Calculated properties

Crystal, Symmetry, System, Method, Calculated direct band gap [eV]
Ba₂HfZrO₆, P4/mmm, -0.8% biaxial strain in the (110) plane, DFT (PBE), 3.537
GaAlN₂, P3m1, -1% uniaxial strain along [11-20], GW (G₀W₀@PBEsol), 4.292